Calculated properties

Compound & Symmetry & Case & Theory & Remark & Result \\
\hline
gaseous SnCl3(OCH2CF3) & - & - & PBE0-D3(BJ) & - & d(Sn-Cl), centre to ligand 2.286 Å; d(Sn-O), centre to ligand 1.948 Å; intrinsic atomic orbital partial charge on the central tin 1.44 e; QTAIM atomic charge q(Sn) at the central atom 2.18 e \\
reaction Ru(EtCp)(dmpd)* → Ru(CH3C(CH)CHC(CH2)CH3)(EtCp)* + H* on Ru(0001) precovered with 7.5 O per nm² & - & 1.59 nm² cell, dmpd: 2,4-dimethylpentadienyl & RPBE//rev-vdW-DF2 & any barrier to entering the layer is left out & energy of the activated complex relative to the reactant in the gas phase 1.99 eV \\
the aqueous conversion of [Ti(C2H4NO2)(OH)3(H2O)] (distorted octahedral, singlet, ligand bound by 1 O on N and 1 carbonyl O, protonated at amide N) to [Ti(C2H4NO2)(OH)3] (trigonal bipyramidal, singlet, ligand bound by 1 O on N and 1 carbonyl O, protonated at amide N) & - & balanced by liquid water; ligand, in any protonation state: acetohydroxamate & r2SCAN-D4/SMD//B3LYP-D4 with no outer waters & not checked against measurements & ΔG° at 25 °C -0.8 kJ/mol \\
extra aluminum atom in H-free silicon oxycarbide glass containing 9% C & - & defect charge 0, ensemble average over cells & HSE06 on r2SCAN geometries & not checked against measurements; the glass is a bond-switching model; charge or spin leaves the guest in some cells & overall barrier to travel 10 Å from the most stable position 3.15 eV \\
hydroxylated (-111) surface of monoclinic HfO2 with 2.3 terminal and 2.3 bridging OH groups per nm² & - & surface Hf atom (bonded to 7 O; 1.6 Å below the adsorbate-free surface's top heavy atom) beside intact adsorbed CO, coverage 0.76 × 10¹⁴ cm⁻² & HSE06 ΔSCF on r2SCAN+rVV10 geometries & its lab check passed, but had no case like this; less sure for a transition metal in a compound & Hf 4f7/2 BE shift from the substrate signal 0.34 eV \\
fluorinated β-phase Ga2O3(010) with 11.6 F per square nanometre & - & ligand transfer F* + AlCl(CH3)2 → Cl* + AlF(CH3)2, which hands Cl to a top Ga atom (originally bonded to 3 F and 2 O; already with 2 Cl in place of as many F), in-plane supercell area: 1.37 nm2 & ωB97M-V//r2SCAN+rVV10 & r2SCAN+rVV10 missed its lab check on barriers; a higher saddle may lie on the way; other bonds change too; the ligand ends on another atom; the surface is metastable, as it has a lower form & effective barrier including desorption, defined as the largest rise from any state to a later state 1.57 eV \\
gas-phase dissociative ionization e⁻ + MoCpH(CO) → MoCp(CO)⁺ + H + 2 e⁻ & - & - & ωB97M-V//ωB97X-D3(BJ) & not checked against measurements & 0 K thermochemical limit for the reaction 9.11 eV \\
TiCl4 adsorbed on hydroxylated hexagonal La2O3(0001), with 10.0 OH per nm² & - & coverage 0.83 per nm², intact & r2SCAN+rVV10 & one of several forms of this termination; the surface is metastable, as it has a lower form; a bond of the surface opens & length of the shortest adsorbate-to-surface Cl-La bond 3.25 Å; length of the shortest adsorbate-to-surface Ti-O bond 1.69 Å; d_min(H···Cl) for O-H···Cl hydrogen bonds donated by the surface 2.20 Å; largest Ti-Cl bond length change upon adsorption 0.282 Å \\
the gas-phase reaction Ta(CF3)F4 → Ta(CF3)F3 + F & - & - & CCSD(T)//PBE0-D3(BJ) & - & bond dissociation enthalpy (BDE) at 298 K 581.1 kJ/mol \\
oxygen vacancy with incorporated chlorine near the interface between amorphous HfO2 and the amorphous In2O3 beneath it & - & 2.4 Å deep in a-In2O3, measured from interface 1 & TASK & one site in one model; one charge is only metastable; the glass itself may hold the carrier; includes a wider rearrangement of the stack; the same calculation in HSE06 missed its lab check & E(+2/+1) − EV, with EV of amorphous In2O3 -0.29 eV \\
HF attack on a Ge(OH)3-SnH3 cluster representing GeSn with Ge–Sn bond rupture in aqueous medium & - & with 3 extra explicit water molecules and 1 M etchant, via an associative route other than the lowest route identified & PBE0-D3(BJ)/SMD//B3LYP-D4 & this method missed its lab check; the vibrations don't confirm a saddle & ΔG‡ at 25 °C (maximum rise in G from the reactants or any prior minimum) 142.8 kJ/mol \\
Cu_2 cluster on the bare (0001) surface of θ-TaN with Ta as the outermost layer & - & lowest-energy geometry found, no chemical reaction with the support & PBEsol & the same calculation in r2SCAN+rVV10 missed its lab check & island binding energy per atom with respect to well-separated adatoms (> 0 if bound) 0.07 eV; energy to remove one atom from the cluster as an isolated adatom 0.14 eV; E_form per atom (vs. bulk metal) -0.08 eV; Eb/n relative to isolated gas-phase atoms (positive = bound) 4.16 eV \\
AlCl adlayer on the W(110) surface & - & periodic surface cell of 1.14 square nanometres & r2SCAN+rVV10//rev-vdW-DF2 & not checked against measurements; a forced packing, past saturation & ΔE_ads per adsorbate (mean, 13.2 nm^-2, negative = exothermic) -2.90 eV \\
single gas-phase pair of neutral Rb and Hg atoms & - & lowest potential curve found, separated-atom asymptote set to zero & scalar-relativistic Hartree-Fock & not checked against measurements & two-body interaction energy at 2.4 Å separation 3.007 eV; two-body interaction energy at 2.6 Å separation 1.836 eV; two-body interaction energy at 2.8 Å separation 1.126 eV; two-body interaction energy at 3 Å separation 0.694 eV; two-body interaction energy at 3.25 Å separation 0.383 eV; two-body interaction energy at 3.5 Å separation 0.217 eV \\
one P-for-Si substitution 4.5 Å deep in CoSi2(111) with Si termination & - & - & BEEF-vdW on rescaled rev-vdW-DF2 geometries & the same calculation in rev-vdW-DF2 missed its lab check on pure metals; the thin clean slab is slightly more stable with its upper planes slid & energy change on replacing one silicon atom with phosphorus drawn from gaseous PH3 less 3/2 H2, the removed atom going to solid silicon -0.05 eV; energy of the impurity at this site relative to the same kind of site 6.1 Å deep (negative means more stable here) 0.01 eV \\
clean (100) surface of TiN & - & MoO2Cl2 adsorbed on a full inhibitor layer of pyrrole (bound by pyrrole → C4H4N* + ½ H2; 3.9 per nm²), 1.78 nm² periodic slab model & optB88-vdW//r2SCAN+rVV10 & not checked against measurements; the inhibitors move aside, over an unknown barrier & adsorption energy of the intact molecule, negative when bound -1.97 eV \\
amorphous Ta2O5 with 4.7 OH per 100 Å² of surface & - & MoO2Cl2 adsorbed on a full inhibitor layer of trimethoxy(propyl)silane (bound by Si(nPr)(OMe)3 + H* → SiC5H13O2* + CH4O; 1.6 per nm²), less one molecule per cell,, lateral cell area 1.27 nm², under 10 Pa of gas & transition-state theory on r2SCAN+rVV10 & not checked against measurements; one patch of a glass that a learned potential made; the slab has a lower form; with estimated vibrations & log₁₀ of the equilibrium fractional surface coverage of the undissociated molecule at 400 °C, reactions excluded -5.0 \\
gas-phase reaction TaCl4(NHMe) → TaHCl4 + HN=CH2 & - & - & PBE0-D3(BJ) & - & absolute value of the TS imaginary frequency 332 cm^-1; dTS(C-H), breaking bond 1.996 Å; dTS(Ta-N), breaking bond 2.277 Å; length of the incipient Ta-H bond at the first-order saddle point 1.804 Å \\
H-terminated Si(100)-(2×1), one H per surface dimer atom & - & reaction Si-H* + Hf(MeCp)2Me2 → Si-Me* + HfH(MeCp)2Me (Hf(MeCp)2Me2 = dimethylbis(methylcyclopentadienyl)hafnium), 1.18 nm² periodic slab model & optB88-vdW//r2SCAN+rVV10 & r2SCAN+rVV10 missed its lab check on barriers; crowded by its periodic images & activation barrier from the adsorbed state 1.18 eV \\
gas-phase dissociation SiH3CH2SiH2Me⁺ → SiH2Me⁺ + CH2SiH3 & - & parent molecule: 1,3-disilabutane & ωB97M-V//ωB97X-D3(BJ) & not checked against measurements & E_diss at 0 K 1.44 eV \\
wurtzite-structure GaN with 33.3% of its cation sites occupied by Gd & - & σ = 0, Ga32Gd16N48 SQS (one configuration), homogeneous P reversal, wurtzite → h-BN-like → inverted wurtzite & r2SCAN+rVV10 & - & spontaneous polarisation along c, taken as half the switched charge 107.5 μC cm⁻²; anion switching displacement relative to the cations (mean) 1.202 Å; Z* of an anion averaged over its travel -3.00 e \\
LaAg3Al2 & P6/mmm & cell and coordinates from the r²SCAN meta-GGA & LAK & - & Fermi velocity averaged over the Fermi surface 5.70 ×10⁵ m/s \\
the reaction CH3N(CH)CH3* → CH3N(CH)CH2* + H* on Cu(111) & - & - & harmonic transition-state theory on r2SCAN+rVV10//rev-vdW-DF2 & the same calculation in rev-vdW-DF2 missed its lab check on barriers & log10 kf(200 °C) in s⁻¹ 3.3; log10 kf(300 °C) in s⁻¹ 4.8; log10 kf(400 °C) in s⁻¹ 5.9; lg(k_rev/s⁻¹) at 300 °C, site-normalised, unit coverages 7.7 \\
surface reaction AlH(N(CH3)3)(ads) → Al(N(CH3)3)(ads) + H(ads) on Al3Sc(111) with Al/Sc termination & - & - & harmonic transition-state theory on r2SCAN+rVV10//rev-vdW-DF2 & the same calculation in rev-vdW-DF2 missed its lab check on barriers & log10 kf(200 °C) in s⁻¹ 11.7; log10 kf(300 °C) in s⁻¹ 11.9; log10 kf(400 °C) in s⁻¹ 12.1; lg(k_rev/s⁻¹) at 300 °C, site-normalised, unit coverages 7.7 \\
gaseous Ru(allyl)I(CO)3 & - & name: (allyl)tricarbonyliodoruthenium & ωB97X-D3(BJ) & - & zero-point energy 2.709 eV \\
CH3CC on the Al/Rh-terminated (110) surface of RhAl & - & - & optB88-vdW//rev-vdW-DF2 & the same calculation in rev-vdW-DF2 missed its lab check & ΔEf [CH4(g)/H2(g) reference] 3.47 eV \\
second transition state in the aqueous cleavage of the Ge-H bond of Ge(SiH3)3-H (a cluster model of SiGe) by F⁻ & - & 3 further explicit waters, etchant at 1 mol/L, direct path with no adduct; at this point: H transfer & ωB97M-V/SMD//B3LYP-D4 & - & charge of the central Ge in Knizia's intrinsic atomic orbital scheme 0.37 e; IAO charge on the leaving H -0.49 e \\
amorphous In-Ga-O with In:Ga = 3:1 & - & In atom (bonded to 7 O at 2.13 to 2.62 Å), defect-free, melt-quenched sample 3 & r2SCAN with semicore states & such values missed their lab check, which had only other elements; a learned potential made the glass & ¹¹⁵In nuclear quadrupole coupling constant (C_Q) -151 MHz \\
amorphous InGaZnO4 & - & O atom (bonded to 2 In and 1 Ga; 2.23 Å from the defect) at interstitial H (charge +1; as a hydroxyl; nearest metals Ga at 2.4 Å, Ga at 2.7 Å, Zn at 2.7 Å, Ga at 2.8 Å and Ga at 3.2 Å) & HSE06 on r2SCAN geometries & such values missed their lab check; a learned potential made the glass; includes a lasting rearrangement of the glass & ¹⁷O C_Q 5.10 MHz \\
amorphous In-Ga-Zn oxide (In:Ga:Zn = 4:1:1) & - & Zn atom (with a share of the trapped electrons; neighbours O at 1.97, 1.98 and 2.47 Å; nearest metal In at 2.53 Å; 2.32 Å from the defect) at interstitial H (charge -1; as a hydroxyl; nearest metals Zn at 2.3 Å, In at 2.5 Å, In at 2.6 Å, In at 2.6 Å and In at 2.8 Å) & LAK ΔSCF on r2SCAN geometries & not checked against measurements; a learned potential made the glass; it may ionize in a larger cell; metals trap two of the electrons, and in HSE06 such forms are almost never as stable as charge +1; without the cell's charged background, about 0.2 eV higher per unit of positive charge & Zn 2p core-level binding energy shift relative to the Zn average in the defect-free film -0.07 eV \\
LuSi & Cmcm & substitutional N (N_Si) in the off-centre configuration & RPBE + defect scattering theory & not checked against measurements & direction-averaged residual resistivity per atomic percent in the dilute limit 58.7 μΩ cm per at.% \\
dissociation of adsorbed CH3C(CH)OH into adsorbed CH3C(C)OH and H on Rh(211) & - & - & rev-vdW-DF2 & not checked against measurements & reaction energy E_rxn, non-interacting separate adsorbates -0.30 eV \\